Task: estimate the r2SCAN result for manganese bismuth telluride (R-3m).
Answer: c66 21.5 GPa

Task: estimate the r2SCAN result for orthorhombic cobalt monophosphide.
Answer: c66 122 GPa